{"formula": "Au7Cu", "sg": "Fm-3m", "xc": "MACE-MPA-0 (machine-learned potential)", "wavenumber of the lowest-lying optical phonon at the Brillouin zone centre (negative if imaginary) [cm⁻¹]": 36.82}
{"formula": "PbSi3Ge4", "sg": "Pm", "xc": "DFT-PBEsol", "wavenumber of the lowest-lying optical phonon at the Brillouin zone centre (negative if imaginary) [cm⁻¹]": 46.75}
{"formula": "BaTiO3", "sg": "Amm2", "case": "+1.5% shear strain between [010] and [001]", "xc": "DFT-r2SCAN", "wavenumber of the lowest-lying optical phonon at the Brillouin zone centre (negative if imaginary) [cm⁻¹]": -72.47, "average ε∞": 5.299, "n_avg (long-wavelength limit, mean over directions)": 2.302, "measured": "unstrained BaTiO3 (P4mm): electronic permittivity = 5.8 (square of refractive index); unstrained BaTiO3 (orthorhombic, Amm2): refractive index = 2.395 (at 589 nm, least principal value)"}
{"formula": "ordered In0.5Ga0.5S0.25Te0.75", "sg": "P3m1", "case": "under biaxial strain of +1.5% in the (0001) plane", "xc": "rVV10", "wavenumber of the lowest-lying optical phonon at the Brillouin zone centre (negative if imaginary) [cm⁻¹]": 17.17}
{"formula": "ordered AgIn0.5Al0.5OSe", "sg": "P1", "xc": "DFT-r2SCAN", "wavenumber of the lowest-lying optical phonon at the Brillouin zone centre (negative if imaginary) [cm⁻¹]": 37.66}
{"formula": "NiTi martensite", "case": "+1.2% shear, axes [100] and [010]", "xc": "PET-OMat-S (machine-learned potential)", "wavenumber of the lowest-lying optical phonon at the Brillouin zone centre (negative if imaginary) [cm⁻¹]": 147.4}
{"formula": "TiRhNiAl", "sg": "F-43m", "xc": "DFT-PBEsol", "wavenumber of the lowest-lying optical phonon at the Brillouin zone centre (negative if imaginary) [cm⁻¹]": 133.4}
{"formula": "Rh5Cd", "sg": "P4/mmm", "case": "+2.4% uniaxial strain along [110]", "xc": "DFT-PBEsol", "wavenumber of the lowest-lying optical phonon at the Brillouin zone centre (negative if imaginary) [cm⁻¹]": 80.24}
{"formula": "Mg3ZrIr4", "sg": "P4/mmm", "xc": "DFT-PBEsol", "wavenumber of the lowest-lying optical phonon at the Brillouin zone centre (negative if imaginary) [cm⁻¹]": 84.18, "e-ph resistivity at 300 K (I ∥ ab) [μΩ·cm]": 5.090, "ρc (phonon-limited, 300 K) [μΩ·cm]": 4.328, "electron-phonon interaction constant lambda": 0.153, "average distance an electron travels between collisions at 300 K [nm]": 24.71}
{"formula": "Hf2NbGe", "sg": "P4/mmm", "xc": "DFT-PBEsol", "wavenumber of the lowest-lying optical phonon at the Brillouin zone centre (negative if imaginary) [cm⁻¹]": 100.8, "e-ph resistivity at 300 K (I ∥ ab) [μΩ·cm]": 25.89, "ρc (phonon-limited, 300 K) [μΩ·cm]": 45.91, "electron-phonon interaction constant lambda": 0.520, "average distance an electron travels between collisions at 300 K [nm]": 4.384}
{"formula": "α-Ti", "sg": "P63/mmc", "case": "under biaxial strain of +1.2% in the (10-10) plane", "xc": "GFN1-xTB (tight binding)", "wavenumber of the lowest-lying optical phonon at the Brillouin zone centre (negative if imaginary) [cm⁻¹]": 148.5}
{"formula": "WPd3", "sg": "P63/mmc", "xc": "BEEF-vdW", "wavenumber of the lowest-lying optical phonon at the Brillouin zone centre (negative if imaginary) [cm⁻¹]": 88.90}
{"formula": "Cr6AlGe", "sg": "Pm-3", "xc": "MACE-MPA-0 (machine-learned potential)", "wavenumber of the lowest-lying optical phonon at the Brillouin zone centre (negative if imaginary) [cm⁻¹]": 151.5}
{"formula": "ScMn2Si2", "sg": "I4/mmm", "xc": "DFT-PBEsol", "wavenumber of the lowest-lying optical phonon at the Brillouin zone centre (negative if imaginary) [cm⁻¹]": 182.9}
{"formula": "ordered Ga0.5Al0.5As0.75Sb0.25", "sg": "Cmm2", "case": "+1% uniaxial strain parallel to [010]", "xc": "DFT-HSE06", "wavenumber of the lowest-lying optical phonon at the Brillouin zone centre (negative if imaginary) [cm⁻¹]": 73.37}
{"formula": "InCl", "sg": "Cmcm", "xc": "DFT-r2SCAN", "wavenumber of the lowest-lying optical phonon at the Brillouin zone centre (negative if imaginary) [cm⁻¹]": 21.64, "average ε∞": 5.868, "n_avg (long-wavelength limit, mean over directions)": 2.422}
{"formula": "La2Pd2PBiO2", "sg": "P4mm", "xc": "DFT-r2SCAN", "wavenumber of the lowest-lying optical phonon at the Brillouin zone centre (negative if imaginary) [cm⁻¹]": 44.11}
{"formula": "1T-SnSe2", "sg": "P-3m1", "case": "+3.38% shear, axes [11-20] and [0001]", "xc": "rVV10", "remark": "doubtful: it relaxed to a cell whose proportions differ from the given one's by over 8%", "wavenumber of the lowest-lying optical phonon at the Brillouin zone centre (negative if imaginary) [cm⁻¹]": 115.2}
{"formula": "CoO", "sg": "P42/mmc", "case": "in the CrO lattice", "xc": "SevenNet-0 (machine-learned potential)", "wavenumber of the lowest-lying optical phonon at the Brillouin zone centre (negative if imaginary) [cm⁻¹]": 97.91}
{"formula": "Pd7Sb", "sg": "Fm-3m", "xc": "SOGGA", "wavenumber of the lowest-lying optical phonon at the Brillouin zone centre (negative if imaginary) [cm⁻¹]": 58.72}
{"formula": "Rb2HOCl", "sg": "P21/m", "xc": "DFT-r2SCAN", "wavenumber of the lowest-lying optical phonon at the Brillouin zone centre (negative if imaginary) [cm⁻¹]": 43.37, "average ε∞": 2.319, "n_avg (long-wavelength limit, mean over directions)": 1.523}
{"formula": "Cd2HgSe3", "sg": "Imm2", "xc": "DFT-r2SCAN", "wavenumber of the lowest-lying optical phonon at the Brillouin zone centre (negative if imaginary) [cm⁻¹]": 25.74, "isotropic average of the lattice thermal conductivity tensor at 300 K [W m-1 K-1]": 1.416, "isotopically pure lattice thermal conductivity κ_pure at 300 K, averaged over x, y and z [W m-1 K-1]": 1.425}
{"formula": "ordered In0.75Al0.25As", "sg": "R3m", "case": "+1.6% uniaxial strain parallel to [11-20]", "xc": "DFT-r2SCAN", "wavenumber of the lowest-lying optical phonon at the Brillouin zone centre (negative if imaginary) [cm⁻¹]": 38.03}
{"formula": "Ti2MnFeRu4", "sg": "I4/mmm", "xc": "DFT-r2SCAN", "wavenumber of the lowest-lying optical phonon at the Brillouin zone centre (negative if imaginary) [cm⁻¹]": 137.8}
{"formula": "Cu2Sc2SeSTe2", "sg": "C2", "xc": "DFT-r2SCAN", "wavenumber of the lowest-lying optical phonon at the Brillouin zone centre (negative if imaginary) [cm⁻¹]": 55.07}
{"formula": "Cs2HgCl", "sg": "Cmcm", "xc": "PET-OMat-S (machine-learned potential)", "wavenumber of the lowest-lying optical phonon at the Brillouin zone centre (negative if imaginary) [cm⁻¹]": 10.96}
{"formula": "ordered Hg0.75Zn0.25Se", "sg": "R3m", "xc": "DFT-r2SCAN", "wavenumber of the lowest-lying optical phonon at the Brillouin zone centre (negative if imaginary) [cm⁻¹]": 17.22}
{"formula": "ordered Ga0.5Al0.5Te0.125Se0.875", "sg": "P3m1", "case": "-1% uniaxial strain parallel to [11-20]", "xc": "rVV10", "wavenumber of the lowest-lying optical phonon at the Brillouin zone centre (negative if imaginary) [cm⁻¹]": 12.90}
{"formula": "Cs2NaInBr4", "sg": "P2/m", "xc": "DFT-r2SCAN", "wavenumber of the lowest-lying optical phonon at the Brillouin zone centre (negative if imaginary) [cm⁻¹]": 16.68, "average ε∞": 3.079, "n_avg (long-wavelength limit, mean over directions)": 1.755}
{"formula": "LuVO4", "sg": "P2/c", "xc": "DFT-PBEsol", "wavenumber of the lowest-lying optical phonon at the Brillouin zone centre (negative if imaginary) [cm⁻¹]": 88.22, "average ε∞": 6.155, "n_avg (long-wavelength limit, mean over directions)": 2.481}
{"formula": "CdIn2GeAs4", "sg": "I-42m", "xc": "DFT-PBEsol", "wavenumber of the lowest-lying optical phonon at the Brillouin zone centre (negative if imaginary) [cm⁻¹]": 44.96, "isotropic average of the lattice thermal conductivity tensor at 300 K [W m-1 K-1]": 9.134, "basal-plane (⊥ c) lattice thermal conductivity at T = 300 K [W m-1 K-1]": 9.277, "lattice contribution to the c-axis thermal conductivity at 300 K [W m-1 K-1]": 8.848, "isotopically pure lattice thermal conductivity κ_pure at 300 K, averaged over x, y and z [W m-1 K-1]": 9.213}
{"formula": "Sr2SnI6", "sg": "C2/m", "case": "+1.5% biaxial strain in the (001) plane", "xc": "DFT (LDA)", "wavenumber of the lowest-lying optical phonon at the Brillouin zone centre (negative if imaginary) [cm⁻¹]": 11.25}